formula  space group  method  area-weighted surface energy of the Wulff shape (MLIP-relaxed slabs, no DFT relaxation) [J/m²]  Wulff area fraction of the main facet family from slabs relaxed with a machine-learning potential but not with DFT [%]  Wulff shape flatness (MLIP-relaxed slabs, no DFT relaxation)  elongation of the equilibrium crystal shape from slabs relaxed with a machine-learned potential rather than DFT  Wulff shape sphericity (MLIP-relaxed slabs, no DFT relaxation)
ZnFe2O4  Fd-3m  a learned potential, on slabs that it relaxed and DFT didn't  1.52  61  1  1  0.96